Computed values

Within ωB97M(2) with measured sublimation enthalpies, the reaction Rh(CH2CHCHCH2)Cp(g) + 47/2 H2O2(g) → Rh(s) + 9 CO2(g) + 29 H2O(g) (remark: the same calculation in ωB97M-V missed its lab check) is found to have a 298 K reaction enthalpy of -78.86 eV.